DFT results

gas-phase bond fission of HfCl4(PH3) yielding HfCl3(PH3) + Cl | ωB97M-V//ωB97X-D3(BJ) (remark: not checked against measurements) | BDE at 0 K: 5.09 eV
NH2/NH-terminated β-Si3N4(0001) (6.0 NH2 nm⁻², 6.0 NH nm⁻²), reaction N-Zr(NMe2)3* + NH3 → N-Zr(NH2)(NMe2)2* + HNMe2 (co-reactant's ligand exchange; following N-H* + Zr(NMe2)4 → N-Zr(NMe2)3* + HNMe2; the grafted Zr is bonded to one NH and one NH2 of the surface), 1.50 nm² supercell | r²SCAN+rVV10 (remark: the saddle covers only part of the step) | TS distance between the Zr and N atoms that become bonded: 2.34 Å | TS bond distance H-N, shorter of the two bonds formed in the reaction: 1.22 Å | TS bond distance H-N, longer of the two bonds formed in the reaction: 1.80 Å | transition-state interatomic distance of the N–H bond broken in the reaction, smaller of two values: 1.05 Å | transition-state interatomic distance of the N–H bond broken in the reaction, larger of two values: 1.44 Å | transition-state interatomic distance of the Zr–N bond broken in the reaction: 2.31 Å
chlorine-passivated Si0.5Ge0.5(100)-(2×1) surface with a single Cl on every dimer atom, reaction Cl* + Si2H6 → H* + SiH2(SiH3)Cl, surface cell area 1.22 nm² | ωB97M-V//r²SCAN+rVV10 with a CCSD(T) cluster correction (remark: not checked against measurements; one random arrangement of the alloy) | reaction energy to the adsorbed products, relative to the separated reactants: -0.36 eV | E(separated products) − E(separated reactants): -0.03 eV | by-product desorption energy: 0.33 eV
ZnO (P63mc) with Sb on 2.08% of the Zn sites (8.8×10²⁰ cm⁻³), periodic array of neutral dopants, at the undoped r2SCAN lattice, site symmetry 3m, no spin-orbit coupling | LAK on r²SCAN geometries (remark: the same calculation in HSE06 missed its lab check; another form is close in energy, and other methods may prefer it) | cc component of the optical mass tensor for undoped host bands rigidly filled to the same electron density: 0.427 mₑ | free-carrier optical mass for light polarized perpendicular to c (rigid-band host, equal electron concentration): 0.443 mₑ
gaseous ReO2(OMe), name: methoxodioxorhenium | B2GP-PLYP-D3(BJ)//ωB97X-D3(BJ) (remark: not checked against measurements) | AIE: 8.89 eV | electron affinity at the fixed neutral geometry: 0.81 eV | adiabatic EA: 1.48 eV | E(neutral) − E(anion) at the anion's equilibrium geometry: 2.16 eV
BN (F-43m), Si-on-B substitution, charge -1, atom: Si with 4 N at 1.69 to 1.77 Å and 2 B at 2.07 Å, part of the defect | HSE06 ΔSCF on r²SCAN geometries (remark: such values missed their lab check; the frozen core may make Si's shifts 10 to 20% too large) | Si 2p BE shift referenced to the silicon-on-boron defect with charge +1: -2.16 eV
monoclinic Hf0.5Zr0.5O2 (P21/c) alloyed with Ga and V at 9.38% and 9.38% of the metal sites, respectively, no applied stress, one SQS realization with cell contents Hf13Zr13Ga3V3O64 | HSE06 | mean static relative permittivity at constant strain: 21.0 | smallest principal component of the clamped static dielectric tensor: 16.2 | intermediate principal clamped static permittivity ε^S: 21.9 | largest principal static dielectric constant at fixed strain: 24.7
2×1-reconstructed Si(001), otherwise H-terminated, reaction SiHCl3(g) → SiCl3* + H* (dissociative adsorption) at neighbouring atoms of two dimers in one row (bare Si and bare Si), 2.36 nm² supercell | transition-state theory on r²SCAN+rVV10 (remark: this method missed its lab check on barriers) | common logarithm of the rate constant in s⁻¹ for the adsorbed reactant to cross the barrier at 800 °C: 12.0 | common logarithm of the rate constant in s⁻¹ for the adsorbed reactant to cross the barrier at 1000 °C: 12.1
interstitial C at the coincidence interface of tetragonal MoSi2(110) with β-Si3N4(0001), one solute atom per 0.53 nm², with Si3N4 strained 3.1% and 2.8% to fit a 3:1 surface-cell match at 29.9° rotation | r2SCAN (remark: this method missed its lab check; an idealized interface, with no sites tried inside the Si3N4; the fracture surfaces are metastable) | Rice-Wang change in cleavage work per impurity atom (negative when embrittling), impurity left on the MoSi2 side of the cleaved interface: 0.95 eV | ΔW_sep (solute on the MoSi2 fracture surface): 0.29 J m⁻²
the aqueous cleavage of the Si-N bond of Si(OH)3-NH2 (a cluster model of silicon nitride) by OH⁻, 1 further explicit water, etchant at 1 mol/L, associative path | PBE0-D3(BJ)/SMD//B3LYP-D4 (remark: this method missed its lab check; with so few waters the separated reactants lie too high, so the etchant seems too reactive) | relative Gibbs energy of the pre-reactive complex (25 °C, separated reactants as zero): -21.9 kJ/mol | G(TS1) − G(separated reactants) for Si–O bond formation with H transfer at 25 °C: 30.8 kJ/mol | free energy of intermediate 1 (adduct) at 25 °C with respect to the separated reactants: -0.3 kJ/mol | Gibbs free energy of the second transition state (H transfer) relative to the separated reactants at 25 °C: 7.5 kJ/mol | second-intermediate free energy referenced to the free reactants (adduct, 25 °C): -4.6 kJ/mol | relative Gibbs energy of intermediate 3 (adduct, 25 °C, separated reactants = 0): -7.2 kJ/mol
Rh in place of one Mo atom 3.1 Å below the Si-terminated tetragonal MoSi2(112) surface | rev-vdW-DF2 | Rh z-coordinate relative to the top atoms of the clean slab (positive towards vacuum): -3.16 Å | displacement Δr of Rh from its nominal lattice site: 0.09 Å | nearest Rh–Si separation: 2.55 Å | Bader effective charge of Rh: -0.78 e | maximum host-atom displacement: 0.23 Å
isolated neutral Al–Co diatomic system, lowest state identified, spin-unrestricted SCF | scalar-relativistic r²SCAN | difference between the numbers of majority- and minority-spin electrons at 1.1 Å: 0.00 | difference between the numbers of majority- and minority-spin electrons at 1.2 Å: 0.00 | difference between the numbers of majority- and minority-spin electrons at 1.3 Å: 0.00 | difference between the numbers of majority- and minority-spin electrons at 1.4 Å: 2 | difference between the numbers of majority- and minority-spin electrons at 1.5 Å: 2 | difference between the numbers of majority- and minority-spin electrons at 1.6 Å: 2
an isolated pair of neutral Be and P atoms, lowest electronic state found, the interaction energy over the bare nuclei's repulsion | scalar-relativistic r²SCAN (remark: not checked against measurements) | ratio of the interatomic potential to the unscreened nuclear Coulomb repulsion at 0.07 Å: 0.637 | ratio of the interatomic potential to the unscreened nuclear Coulomb repulsion at 0.1 Å: 0.542 | ratio of the interatomic potential to the unscreened nuclear Coulomb repulsion at 0.125 Å: 0.477 | ratio of the interatomic potential to the unscreened nuclear Coulomb repulsion at 0.15 Å: 0.423 | ratio of the interatomic potential to the unscreened nuclear Coulomb repulsion at 0.2 Å: 0.344 | ratio of the interatomic potential to the unscreened nuclear Coulomb repulsion at 0.25 Å: 0.288
subsurface S migration toward the (111) surface of Al, absorbed S (up to 2.15 Å deep) to adsorbed, each in its lowest-energy site, 2.0 atoms/nm² | r²SCAN+rVV10 + harmonic transition-state theory on rescaled rev-vdW-DF2 geometries and vibrations (remark: not checked against measurements; a host atom moved far off its site) | log₁₀ k (T = 200 °C, k in s⁻¹): 12.1 | log₁₀ k (T = 300 °C, k in s⁻¹): 12.3 | log₁₀ k (T = 400 °C, k in s⁻¹): 12.4
CH3CH(CH3)CH3(ads) → CH3C(CH3)CH3(ads) + H(ads) on the Ru(0001) surface | optB88-vdW//rev-vdW-DF2 (remark: the same calculation in rev-vdW-DF2 missed its lab check) | forward barrier E_a,fwd, referenced to the adsorbed reactant: 0.91 eV | saddle-point energy with respect to the gaseous reactant: 0.29 eV
N at the Σ11 (332)[1-10] symmetric tilt grain boundary in fcc Cu, one solute atom per 1.20 nm² | r2SCAN (remark: not checked against measurements) | E_seg^FS (interstitial site in bulk Cu → most stable site on either fracture surface, negative = bound): -1.05 eV
Ti2N (P42/mnm), bound H–vacancy pair, with the vacancy on the Ti site, | r²SCAN+rVV10 on rescaled r²SCAN geometries (remark: not checked against measurements) | log₁₀(N_vac/N_host) for a trapped H fraction of 0.5 at T = 100 °C: -5.9 | log₁₀(N_vac/N_host) for a trapped H fraction of 0.5 at T = 400 °C: -3.6 | log₁₀(N_vac/N_host) for a trapped H fraction of 0.5 at T = 800 °C: -2.5
CH3CHNCH3(ads) on NiSi(111) with Ni/Si termination | r²SCAN+rVV10//rev-vdW-DF2 (remark: the same calculation in rev-vdW-DF2 missed its lab check) | adsorption energy E_ads (negative = bound): -2.52 eV | energy of formation from CH4(g), NH3(g) and H2(g): 1.39 eV
NCO⁻ + SiCl fragmentation channel in DEA to gaseous SiCl(NCO) | B2GP-PLYP-D3(BJ)//ωB97X-D3(BJ) (remark: not checked against measurements) | thermochemical threshold E_th(0 K): 1.22 eV
a stack of α-In2Se3-type In2S3 (fourfold side up), α-In2Se3-type In2S3 (fourfold side down) and α-In2Se3-type In2S3 (fourfold side down) (bottom to top) in AcBbA BcCaB CaAbC stacking, sites lettered from the bottom, anions in capitals | r²SCAN+rVV10 (remark: not checked against measurements; rough, as the gap is nearly or fully closed) | valence band edge relative to the vacuum level above the top surface (at 0.25 of the distance from Γ to M): -7.410 eV | wavefunction weight on layer 1 from the bottom at the valence band edge E_v: 0.00 % | wavefunction weight on layer 2 from the bottom at the valence band edge E_v: 0.00 % | wavefunction weight on layer 3 from the bottom at the valence band edge E_v: 100 % | energy of the conduction band bottom at the zone centre with the top-side vacuum level set to zero: -7.368 eV | layer-projected weight of the conduction band minimum (CBM) on layer 1 from the bottom: 43 %
Mo(cyclo[CCHCHCHCHCH])(ads) on molybdenum (111) | optB88-vdW//rev-vdW-DF2 (remark: the same calculation in rev-vdW-DF2 missed its lab check) | formation energy referenced to solid Mo and gas-phase CH4 and H2: 4.68 eV
displacement of H2O from [Co(H2O)6]³⁺ by C2H3N3 to form [Co(C2H3N3)(H2O)5]³⁺ in aqueous solution, ligand, in any protonation state: 1,2,4-triazole | ωB97M-V/SMD//B3LYP-D4 with 12 explicit outer waters (remark: this method missed its lab check; the method's mean absolute error on like measurements is 1.8 log units) | base-10 logarithm of the binding constant K at 25 °C: 6.4 | standard Gibbs free energy of reaction at 25 °C: -36.8 kJ/mol
NH3/δ-Ni2Si(100), Ni-terminated surface (lattice constants c > a > b), supercell area of 1.05 nm² | optB88-vdW//rev-vdW-DF2 (remark: not checked against measurements) | average adsorption energy per adsorbate at a coverage of 6.7 nm⁻² (negative if bound): -0.65 eV
alpha-Al2O3, O–O defect pair (O_i–O_i), charge -1, spin 1/2, about C1 symmetry, nucleus: Al with 7 O at 1.89 to 2.17 Å, 1.91 Å from the atom with the most spin | PBEsol on HSE06 geometries (remark: this charge is never the stable one) | quadrupole coupling constant C_Q(²⁷Al): 3.51 MHz | local spin population from Voronoi analysis: -0.003 electrons